Calculated properties

According to r²SCAN-D4//ωB97X-D3(BJ), the gas-phase dissociative electron attachment e⁻ + Ir(OAc) → Ir + OAc⁻ (remark: not checked against measurements; a ground state's spin is unsure) has an Eth (thermochemical, 0 K) of 0.12 eV.
According to PBE0-D3(BJ)//ωB97X-D3(BJ), the gas-phase ion-pair formation e⁻ + TiCpMe3 → TiMe3⁺ + Cp⁻ + e⁻ (remark: not checked against measurements) has an Eth (thermochemical, 0 K) of 8.83 eV.